{"formula": "amorphous Al2O3 with 7.2 OH/nm²", "case": "reaction [C6H13S]* + MoO2Cl2 → Cl* + [C6H13S]MoO2Cl at a full inhibitor layer of hexanethiol (bound by HexSH + OH* → C6H13S* + H2O; 4.5 per nm²), less one molecule per cell,, lateral cell area 1.11 nm², under 10 Pa of gas", "xc": "transition-state theory on rev-vdW-DF2//r2SCAN+rVV10", "remark": "not checked against measurements; from a constrained structure, not a true saddle; one patch of a glass that a learned potential made; the products lie above the transition state; the slab has a lower form; the top may be a constrained point on the way into the layer; with estimated vibrations", "Arrhenius activation energy of the reaction from the adsorbed state at 400 °C [eV]": 0.65, "log10[k(400 °C)/s⁻¹] for the adsorbed precursor state reacting": 7.5, "base-10 logarithm of the reactive sticking coefficient, 400 °C": -7.1}
{"formula": "a-Si3N4 with an areal density of 4.3 per nm² for NH2 and 4.3 per nm² for NH", "case": "reaction N-H* + Hf(NMe2)4 → N-Hf(NMe2)3* + HNMe2 (Hf(NMe2)4 = tetrakis(dimethylamido)hafnium) at a full inhibitor layer of trichloro(propyl)silane (bound by Si(nPr)Cl3 + H* → SiC3H7Cl2* + HCl; 2.6 per nm²), less one molecule per cell,, lateral cell area 1.16 nm², under 10 Pa of gas", "xc": "transition-state theory on ωB97M-V//r2SCAN+rVV10", "remark": "not checked against measurements; its edge-sharing tetrahedra may be unusually reactive; one patch of a glass that a learned potential made; the slab has a lower form; with estimated vibrations", "Arrhenius activation energy of the reaction from the adsorbed state at 250 °C [eV]": 1.05, "log10[k(250 °C)/s⁻¹] for the adsorbed precursor state reacting": -1.6, "log10 kr (reverse reaction, kr in s⁻¹) at 250 °C": 7.3, "base-10 logarithm of the reactive sticking coefficient, 250 °C": -14.9}
{"formula": "methylated amorphous SiO2 (a model of SiOCH), with 2.8 Si-CH3 and 1.4 OH per nm²", "case": "reaction O-H* + AlH3(NMe3) → O-AlH2(NMe3)* + H2 (AlH3(NMe3) = trihydrido(trimethylamine)aluminium), 1.45 nm² cell, gas at 10 Pa", "xc": "transition-state theory on rev-vdW-DF2//r2SCAN+rVV10", "remark": "this method missed its lab check on sticking probabilities; one patch of a glass that a learned potential made; the slab may have a lower form", "Arrhenius activation energy of the reaction from the adsorbed state at 250 °C [eV]": 0.43, "log10[k(250 °C)/s⁻¹] for the adsorbed precursor state reacting": 7.6, "log10 kr (reverse reaction, kr in s⁻¹) at 250 °C": -6.2, "base-10 logarithm of the reactive sticking coefficient, 250 °C": -2.8}
{"formula": "bare TiN(100)", "case": "reaction [C2H3O2]* + Mo(PhEt)2 → [C2H3O2]Mo(PhEt)* + PhEt (Mo(PhEt)2 = bis(ethylbenzene)molybdenum) at a full inhibitor layer of acetic acid (bound by AcOH → C2H3O2* + ½ H2; 5.6 per nm²), 1.78 nm² cell, gas at 10 Pa", "xc": "transition-state theory on rev-vdW-DF2//r2SCAN+rVV10", "remark": "not checked against measurements; a spectator ligand has slipped on or left its metal; an unconfirmed saddle; with estimated vibrations", "Arrhenius activation energy of the reaction from the adsorbed state at 250 °C [eV]": 3.60, "log10[k(250 °C)/s⁻¹] for the adsorbed precursor state reacting": -21.9, "log10 kr (reverse reaction, kr in s⁻¹) at 250 °C": -1.9, "base-10 logarithm of the reactive sticking coefficient, 250 °C": -37.5}
{"formula": "clean ruthenium (0001) surface", "case": "reaction Hf(NMe2)4 → C8H23HfN4* + H* (by C-H scission; Hf(NMe2)4 = tetrakis(dimethylamido)hafnium) at a full inhibitor layer of butanethiol (bound by BuSH → C4H9S* + ½ H2; 5.7 per nm²), less one molecule per cell,, lateral cell area 1.57 nm², under 10 Pa of gas", "xc": "transition-state theory on r2SCAN+rVV10", "remark": "not checked against measurements; an unconfirmed saddle; with estimated vibrations", "Arrhenius activation energy of the reaction from the adsorbed state at 250 °C [eV]": 2.01, "log₁₀ of the Arrhenius prefactor for the surface reaction starting from the adsorbed state, in s⁻¹, at 250 °C": 8.6, "log10[k(250 °C)/s⁻¹] for the adsorbed precursor state reacting": -10.7, "base-10 logarithm of the reactive sticking coefficient, 250 °C": -24.5}
{"formula": "amorphous TiO2 with 4.1 OH per nm²", "case": "reaction O-H* + Ru(tmm)(CO)3 → O-Ru(CO)3(tmm·H)* (Ru(tmm)(CO)3 = tricarbonyl(trimethylenemethane)ruthenium) at a full inhibitor layer of acetylacetone (enol) (bound by Hacac + OH* → C5H7O2* + H2O; 2.0 per nm²), less one molecule per cell,, 1.46 nm² cell, gas at 10 Pa", "xc": "transition-state theory on rev-vdW-DF2//r2SCAN+rVV10", "remark": "not checked against measurements; one patch of a glass that a learned potential made; with estimated vibrations", "Arrhenius activation energy of the reaction from the adsorbed state at 250 °C [eV]": 1.00, "log10[k(250 °C)/s⁻¹] for the adsorbed precursor state reacting": 3.1, "log10 kr (reverse reaction, kr in s⁻¹) at 250 °C": 6.6, "log10(r_fwd / s⁻¹) per site at 250 °C, reverse reaction neglected": -5.4}
{"formula": "bare W(110)", "case": "reaction Hf(NMe2)4 → C8H23HfN4* + H* (by C-H scission; Hf(NMe2)4 = tetrakis(dimethylamido)hafnium) at a full inhibitor layer of butanal (bound by butanal → C4H7O* + ½ H2; 4.0 per nm²), 1.48 nm² cell, gas at 10 Pa", "xc": "transition-state theory on r2SCAN+rVV10", "remark": "not checked against measurements; an unconfirmed saddle; with estimated vibrations", "Arrhenius activation energy of the reaction from the adsorbed state at 250 °C [eV]": 1.21, "log₁₀ of the Arrhenius prefactor for the surface reaction starting from the adsorbed state, in s⁻¹, at 250 °C": 8.5, "log10[k(250 °C)/s⁻¹] for the adsorbed precursor state reacting": -3.2, "base-10 logarithm of the reactive sticking coefficient, 250 °C": -16.5}
{"formula": "OH-terminated disordered RuO2 layer on Ru(0001) at 3.8 OH/nm², modelling native ruthenium oxide", "case": "reaction Ru(tmm)(CO)3 → Ru(tmm)(CO)2* + CO (Ru(tmm)(CO)3 = tricarbonyl(trimethylenemethane)ruthenium) at a full inhibitor layer of acetic acid (bound by AcOH + OH* → C2H3O2* + H2O; 3.8 per nm²), lateral cell area 1.57 nm², under 10 Pa of gas", "xc": "transition-state theory on rev-vdW-DF2//r2SCAN+rVV10", "remark": "not checked against measurements; from a constrained structure, not a true saddle; its electronic state is in doubt; one patch of a glass that a learned potential made; the true top may be higher; with estimated vibrations", "Arrhenius activation energy of the reaction from the adsorbed state at 250 °C [eV]": 1.82, "log10[k(250 °C)/s⁻¹] for the adsorbed precursor state reacting": -5.1, "base-10 logarithm of the reactive sticking coefficient, 250 °C": -16.7}
{"formula": "p(2×2) asymmetric-dimer structure of clean Ge(100)", "case": "reaction SiH2Cl2 → SiH2Cl* + Cl*, lateral cell area 1.28 nm², under 10 Pa of gas", "xc": "transition-state theory on rev-vdW-DF2//r2SCAN+rVV10", "remark": "this method missed its lab check on sticking probabilities; a lower path may exist", "Arrhenius activation energy of the reaction from the adsorbed state at 250 °C [eV]": 0.31, "log10[k(250 °C)/s⁻¹] for the adsorbed precursor state reacting": 8.9, "log10 kr (reverse reaction, kr in s⁻¹) at 250 °C": 1.7, "log10(r_fwd / s⁻¹) per site at 250 °C, reverse reaction neglected": 0.2}
{"formula": "Si(100)-(2×1):H with one H per dimer atom", "case": "reaction Ru(PhEt)(Et-chd) → Ru(PhEt)* + Et-chd (Ru(PhEt)(Et-chd) = (1-ethyl-1,4-cyclohexadiene)(ethylbenzene)ruthenium), lateral cell area 1.18 nm², under 10 Pa of gas", "xc": "transition-state theory on rev-vdW-DF2//r2SCAN+rVV10", "remark": "this method missed its lab check on sticking probabilities; a lower path may exist; from a constrained structure, not a true saddle; with estimated vibrations", "Arrhenius activation energy of the reaction from the adsorbed state at 250 °C [eV]": 0.46, "log10[k(250 °C)/s⁻¹] for the adsorbed precursor state reacting": 6.0, "base-10 logarithm of the reactive sticking coefficient, 250 °C": -7.4}
{"formula": "bare Cu(111)", "case": "reaction Ru(tmm)(CO)3 → Ru(tmm)(CO)2* + CO* (Ru(tmm)(CO)3 = tricarbonyl(trimethylenemethane)ruthenium) at a full inhibitor layer of ethanol (bound by EtOH → C2H5O* + ½ H2; 4.7 per nm²), less one molecule per cell,, 1.48 nm² cell, gas at 10 Pa", "xc": "transition-state theory on rev-vdW-DF2//r2SCAN+rVV10", "remark": "not checked against measurements; from a constrained structure, not a true saddle; the inhibitors move aside, over an unknown barrier; the top may be a constrained point on the way into the layer; with estimated vibrations", "Arrhenius activation energy of the reaction from the adsorbed state at 250 °C [eV]": 1.32, "log10[k(250 °C)/s⁻¹] for the adsorbed precursor state reacting": 0.8, "log10 kr (reverse reaction, kr in s⁻¹) at 250 °C": 3.9, "log10(r_fwd / s⁻¹) per site at 250 °C, reverse reaction neglected": -9.2}
{"formula": "clean rhodium (111) surface", "case": "reaction HfCl4 → HfCl3* + Cl*, lateral cell area 0.99 nm², under 10 Pa of gas", "xc": "transition-state theory on r2SCAN+rVV10", "remark": "this method missed its lab check on sticking probabilities; r2SCAN+rVV10's magnetism here may be an artefact", "Arrhenius activation energy of the reaction from the adsorbed state at 250 °C [eV]": 0.20, "log₁₀ of the Arrhenius prefactor for the surface reaction starting from the adsorbed state, in s⁻¹, at 250 °C": 12.7, "log10[k(250 °C)/s⁻¹] for the adsorbed precursor state reacting": 10.8, "log10 kr (reverse reaction, kr in s⁻¹) at 250 °C": 11.2, "log10(r_fwd / s⁻¹) per site at 250 °C, reverse reaction neglected": 4.1}